Calculated properties

Task: estimate the HSE result for Al on Si's site next to interstitial H in alpha-quartz SiO2 (P3221) (net spin 1 μB at charge -1 and 0 μB at charge -2) (remark: one charge is never the lowest (negative U); the pair isn't bound at some charges; one vibration describes it poorly; such values missed their lab check).
Answer: S<sub>HR</sub> in charge state -1, from the geometry of charge state -2 60, 1D effective phonon energy ħΩ, charge -1, -1/-2 CCD 37 meV, S<sub>HR</sub> in charge state -2, from the geometry of charge state -1 34, 1D effective phonon energy ħΩ, charge -2, -1/-2 CCD 73 meV and emission FWHM at 0 K for hole capture in charge state -2 0.69 eV

Q: What does PBEsol ΔSCF on r2SCAN+rVV10 geometries give for a surface O atom (bonded to H and 3 Hf; 1.1 Å below the adsorbate-free surface's top heavy atom) beside reacted PCl3 (split into Cl2P (on Hf and O) and Cl (on Hf)) on HfO<sub>2</sub>(-111) (monoclinic, hydroxylated, 2.3 terminal OH nm⁻² + 2.3 bridging OH nm⁻²) (0.76 nm⁻² coverage) (remark: its lab check passed, but had no case like this; other products may be lower)?
A: The E<sub>B</sub>(O 1s) (adsorbate-free surface E<sub>vac</sub> = 0, calibrated to one experimental line) is 537.40 eV and the E<sub>B</sub>(O 1s) − E<sub>B</sub>(substrate O 1s) is 2.05 eV.

Q: What does harmonic transition-state theory on rev-vdW-DF2 give for SiCl<sub>4</sub>* → SiCl<sub>3</sub>* + Cl* on Co/Si-terminated CoSi(100) with 1.3 iPr-amd per nm² (1.56 nm² cell, iPr-amd: N,N'-diisopropylacetamidinate) (remark: this method missed its lab check on clean surfaces' barriers; DFT didn't follow the whole path; may be too fast, as any rise to the separated fragments isn't counted)?
A: The log₁₀ of the forward rate constant k<sub>f</sub> (s⁻¹) at 200 °C is 7.4, the log₁₀ of the forward rate constant k<sub>f</sub> (s⁻¹) at 300 °C is 8.3 and the log₁₀ of the forward rate constant k<sub>f</sub> (s⁻¹) at 400 °C is 8.9.

Q: What does r²SCAN give for a Zr atom occupying a Nb lattice site in niobium trialuminide (I4/mmm, No. 139) (Δμ<sub>i</sub> ≤ 0 and vacancy E<sub>f</sub> ≥ 0 as the only bounds on the rich limits, no limits from other compounds) (remark: not checked against measurements)?
A: The heat of solution of bulk zirconium at the Nb-rich limit is 0.15 eV and the heat of solution of bulk zirconium at the Al-rich limit is -1.77 eV.

Q: What does r2SCAN+rVV10 give for one CO2 molecule in amorphous As2Se3 (at one cell's bottleneck, centred 2.23 Å from the nearest atom of the undisturbed glass, closest contact C to As 2.92 Å, at the transition state) (remark: a learned potential made the glass; a lower path may be missing)?
A: The ω<sub>harm</sub> of the guest (highest mode, fixed host) is 2380 1/cm, the 2nd highest harmonic frequency of the guest (host atoms fixed) is 1340 1/cm, the 3rd highest harmonic frequency from the guest-only partial Hessian is 590 1/cm, the 4th highest harmonic vibrational wavenumber of the guest in the rigid glass is 510 1/cm, the 5th highest harmonic vibrational wavenumber of the guest in the rigid glass is 190 1/cm and the 6th highest harmonic vibrational wavenumber of the guest in the rigid glass is 180 1/cm.

Task: estimate the r2SCAN+rVV10 result for a gain peak (mostly the symmetric C-H stretch of CH3 bonded to Si) in the infrared difference spectrum (after less before, reacting groups only, field normal to the surface, 20 cm-1 line width) of the step SiMe3(NMe2) → SiMe3* + NMe2* on pristine GaN(10-10) (1.0 nm² surface cell) (remark: the product may have lower forms).
Answer: harmonic frequency 3014 1/cm

Task: estimate the PW6B95-D3(BJ)//ωB97X-D3(BJ) result for the encounter complex for gas-phase conversion of MoF<sub>5</sub> and SiH<sub>2</sub>Cl<sub>2</sub> into MoHF<sub>4</sub> and SiHCl<sub>2</sub>F by ligand exchange (spin-1/2 state) (remark: not checked against measurements).
Answer: enthalpy change from the free reactants at 298 K -31.6 kJ mol⁻¹

Task: estimate the HISS result for In on As's site near the interface of HfO2 on In-terminated InAs(001) (8.2 Å into the InAs from interface 1, the upper cation-terminated (001) face of InAs against HfO2, at a site bonded to 4 In) (remark: one site in one model; not converged with the cell's size; the same calculation in HSE06 missed its lab check).
Answer: effective correlation energy U for defect charge q = +1 0.27 eV

Q: What does PBEsol on HSE06 geometries give for a pair made of Se on a lattice site and a H interstitial in diamond cubic silicon (charge state 0, total spin 1/2, approximate point group C3v) (remark: the cell is far too small for this state)?
A: The total spin-up minus spin-down population of the H atoms is 0.01 electrons, the total spin-up minus spin-down population of the Se atoms is 0.04 electrons and the total spin-up minus spin-down population of the Si atoms is 0.96 electrons.

Task: estimate the HSE result for a pair made of a C atom occupying an Al lattice site and a Si atom occupying an Al lattice site in α-aluminum oxide (R-3c, No. 167) (charge -1, spin 1/2, about C1 symmetry, nucleus: Si with 3 O at 1.61 to 1.63 Å and 1 C at 1.79 Å, part of the defect, 1.79 Å from the atom with the most spin).
Answer: site spin magnetisation (Voronoi-cell integration) 0.005 electrons, s-projected spin magnetization within the atom's PAW sphere -0.001 electrons and d-projected spin magnetization within the atom's PAW sphere 0.004 electrons

Q: What does rev-vdW-DF2 give for N<sub>2</sub> adsorbed on the Ru(0001) surface precovered with 4.9 × 10^14 C<sub>2</sub>H<sub>5</sub>/cm² (supercell area of 1.02 nm²) (remark: the layer has a lower arrangement that the search missed; the search may have missed a lower arrangement of the layer)?
A: The net charge of the adsorbed species by Bader analysis is -0.36 e, the ΔΦ (after minus before adsorption) is 0.19 eV and the highest adsorbate normal-mode frequency (harmonic approximation) is 2040 1/cm.

Q: What does rev-vdW-DF2 give for ethanethiol adsorbed on clean Re(0001) (associative (non-dissociative) adsorption at 0.95 nm⁻²) (remark: at best metastable, as a reacted form is lower in r2SCAN+rVV10)?
A: The shortest S-Re bond length between adsorbate and surface is 2.39 Å.

Q: What does rev-vdW-DF2 give for the reaction Hacac* → acac* + H* on Al-terminated Ni2Al3(10-11) (Hacac: acetylacetone (enol), acac: acetylacetonate) (remark: this method missed its lab check)?
A: The forward activation barrier from the adsorbed reactant is 1.13 eV and the transition-state energy referenced to the vapor-phase reactant is -1.69 eV.

Task: estimate the ωB97X-D3(BJ) result for the gas-phase ligand-exchange reaction Sc(C<sub>2</sub>H<sub>5</sub>)Cl<sub>2</sub> + Zn(C<sub>2</sub>H<sub>5</sub>)<sub>2</sub> → Sc(C<sub>2</sub>H<sub>5</sub>)<sub>2</sub>Cl + Zn(C<sub>2</sub>H<sub>5</sub>)Cl.
Answer: Sc–Cl interatomic distance for the bond that reacts in the first reactant 2.30 Å, Mayer bond order of the reacting Sc-Cl bond in the first reactant 1.01, Hirshfeld charge q_Sc in reactant 1 0.61 e, r(Zn-C) for the reacting bond of reactant 2 1.96 Å, BO_Mayer(Zn–C) of the reacting bond in reactant 2 0.97 and net atomic charge of Zn in the second reactant from Hirshfeld analysis 0.48 e

Q: What does ωB97M-V/SMD//B3LYP-D4 give for OH⁻-induced splitting of GeH<sub>2</sub>(SiH<sub>3</sub>)-SiH<sub>3</sub> (SiGe model cluster) at its Ge–Si bond under aqueous conditions (no added explicit water, 1 mol L⁻¹ etchant, direct reaction path bypassing any adduct) (remark: this method missed its lab check; no saddle was found, so a constrained structure stands in for it; with so few waters the separated reactants lie too high, so the etchant seems too reactive)?
A: The electronic energy of transition state 1 (Ge–Si → Ge–O exchange) vs. separated reactants is 38.7 kJ mol⁻¹.

Q: What does ωB97M-V//ωB97X-D3(BJ) give for the product complex of the gas-phase reaction MoH2Cp2 + Si(OH)3(Si(OH)3) → MoH(Si(OH)3)Cp2 + SiH(OH)3 (singlet; second reactant: a molecular model of an oxygen vacancy, which is an Si-Si bond; surface modeled: silica) (remark: not checked against measurements)?
A: The enthalpy change from the free reactants at 298 K is -119.2 kJ mol⁻¹.

Task: estimate the r2SCAN+rVV10 result for the reaction Na-O + NH3 → Na-NH2 + H-O of one molecule with one Na-O bond in a-Na<sub>2</sub>Si<sub>2</sub>O<sub>5</sub> (for cleavage of one typical Na–O bond of length 2.28 Å, Na center bound to 5 O, departing O bound to 1 Si and 3 Na, angles at O of 86°, 99° and 134° to the bond) (remark: this method missed its lab check on reaction energies; a learned potential made the glass; other bonds change too; the search is unsure in glasses with a metal; includes a lasting rearrangement of the glass).
Answer: energy change on reaction, starting from the free gas and the gas-free glass (negative when favoured) 1.49 eV

Q: What does harmonic transition-state theory on rev-vdW-DF2 give for the reaction Al(CH3CH(CH2)CH3)3* + ZrCpCl3* → Al(CH3CH(CH2)CH3)3Cl* + ZrCpCl2* on Al-terminated D023-ZrAl3(110) (remark: this method missed its lab check on barriers; only an estimate, as no saddle converged; a reactant or product has no intact minimum)?
A: The log10 of the reverse rate coefficient in s⁻¹ per surface site at 300 °C, for unit coverages of the reacting species is 5.4.

Task: estimate the r²SCAN result for Hf-doped layered hexagonal AlN with charge-compensating cation vacancies (Hf on 6.25%, vacancies on 2.08% of cation sites), layers held flat (pinned to the wurtzite polymorph's (0001) surface mesh, biaxial in-plane strain of 0%, cation disorder from a single Al<sub>44</sub>Hf<sub>3</sub>N<sub>48</sub> SQS) (remark: not checked against measurements).
Answer: energy relative to the wurtzite film 358.3 meV per formula unit

Q: What does RPBE on r2SCAN geometries give for interstitial Cd in WSi2 (I4/mmm) (remark: not checked against measurements; may not be converged with the cell's size; a lower, disordered structure isn't counted; it pushes an atom of Si off its site)?
A: The dissolution energy of Cd, referenced to bulk Cd is 8.02 eV.

Task: estimate the RPBE on r2SCAN geometries result for Hf diffusion by exchange with a vacancy in dimolybdenum carbide (Pbcn, No. 60) (Mo-site substitution plus Mo vacancy, a < c < b cell convention) (remark: the same calculation in r2SCAN missed its lab check).
Answer: activation energy of diffusion at a fixed vacancy concentration 2.56 eV

Q: What does RPBE ΔSCF on r2SCAN+rVV10 geometries give for a C atom (bonded to 2 H and 2 C; one of 2 alike) of intact adsorbed trimethyl(pyrrolidino)silane on clean (111) surface of copper (0.67 nm⁻² coverage) (remark: not checked against measurements)?
A: The core-level C 1s binding-energy shift (relative to C bonded to 2 H and 2 C in gaseous SiMe3(NC4H8), after adding the adsorbate-free surface's work function) is -0.99 eV.

Q: What does HSE06 on r2SCAN geometries give for a Ga atom (bonded to 4 O; to 5 O without the defect; 3.83 Å from the defect) at interstitial H (charge -1; as a hydroxyl; nearest metals Ga at 2.4 Å, Zn at 2.5 Å, Zn at 2.5 Å, Ga at 2.8 Å and Ga at 3.0 Å) in amorphous Ga-Zn-O with Ga:Zn = 1:1 (remark: such values missed their lab check; a learned potential made the glass; metals trap two of the electrons; the sign means little, as η is near 1)?
A: The ⁷¹Ga NMR quadrupolar coupling parameter C_Q is 16.9 MHz.

Q: What does r2SCAN + one-dimensional multiphonon theory with HSE06 coupling give for a N atom occupying an O lattice site in A-type lanthana (total magnetic moment 1 μB for q = +2 and 0 μB for q = +1) (remark: one charge is never the lowest (negative U); other routes probably dominate; depends on where the coupling is taken; such values missed their lab check badly, and real capture can be far faster)?
A: The direct non-radiative multiphonon capture cross-section for electrons at 300 K, defect initially in charge state +2 is 4.3e-22 cm².

Task: estimate the PBEsol on HSE06 geometries result for a Tc atom occupying a Si lattice site in β-silicon nitride (P6<sub>3</sub>/m, No. 176) (charge +1, spin 1, about Cs symmetry, nucleus: Tc with 4 N at 1.83 to 1.92 Å, part of the defect and with the most spin) (remark: transition-metal guests' couplings missed their lab check; the orbital term is left out, and may be large).
Answer: ⁹⁹Tc Fermi-contact hyperfine constant -176 MHz and technetium-99 anisotropic hyperfine coupling b (A∥ = a + 2b) 35.0 MHz

Q: What does PBEsol on HSE06 geometries give for a pair made of a Mg atom occupying an Al lattice site and a Ti atom occupying an Al lattice site in wurtzite aluminum nitride (charge +1, spin 1/2, about Cs symmetry, nucleus: Ti with 4 N at 1.88 to 1.93 Å, part of the defect, 4.99 Å from the atom with the most spin)?
A: The site spin magnetisation (Voronoi-cell integration) is 0.002 electrons.

Q: What does r2SCAN on HSE06 geometries give for Au on a lattice site in cubic diamond (carbon) (charge 0, spin 3/2, about Td symmetry, nucleus: C with 4 C at 1.52 to 1.55 Å, 3.94 Å from the atom with the most spin, mean of 12 alike)?
A: The site spin magnetisation (Voronoi-cell integration) is 0.034 electrons.

Task: estimate the r2SCAN+rVV10 result for the band of the rock of CH3 bonded to Al (mixed with the Al-C stretch of CH3 bonded to Al; the 3rd highest in wavenumber of 4 such; one mode per cell) at the reacting site before the step AlMe2* → AlMe* + Me* (earlier: AlMe3 monomer dissociates at its bond to Me) on uncovered amorphous InGaZnO<sub>4</sub> (1.2 nm² surface cell) (remark: such values missed their lab check in r2SCAN+rVV10; one small patch, and a learned potential made the glass).
Answer: harmonic frequency 624 1/cm

Q: What does binary-encounter-Bethe (BEB) theory on G0W0 levels//ωB97X-D3(BJ) give for gaseous benzotriazole (remark: not checked against measurements)?
A: The incident electron energy at maximum ionization cross section is 77 eV.

Q: What does r2SCAN molecular dynamics give for the recoil ejection of Ti from the surface of initially bare TiN(100), then modified (added O: 22.4 per nm²) (kick along the outward normal to the Ti atom, which has 5 Ti-O bonds to the surface and lies 2.15 Å below the highest atom, 0.71 nm² cell at 0 K, one trajectory after a recoil of 14.77 eV)?
A: The PE gain (t = 68 fs) is 11.03 eV, the PE gain (t = 87.58 fs) is 11.13 eV, the PE gain (t = 108.37 fs) is 10.65 eV and the PE gain (t = 130.83 fs) is 11.37 eV.

Task: estimate the CCSD(T)//ωB97X-D3(BJ) result for the gas-phase dissociative ionization e⁻ + In(NMe2)2 → In(NMe2) + NMe2⁺ (rearranged) + 2 e⁻ (remark: not checked against measurements).
Answer: 0 K thermochemical limit for the reaction 6.38 eV

Task: estimate the DD-r2SCAN result for antisite Si on the Hf sublattice in hafnium silicate (I4<sub>1</sub>/amd, No. 141) (total magnetic moment 1 μB for q = +1 and 0 μB for q = 0) (remark: the same atoms are lower as another defect).
Answer: offset ΔQ of the potential energy curve minima for charge states +1 and 0 2.77 amu^½ Å and peak atomic displacement for the +1/0 charge-state pair 0.15 Å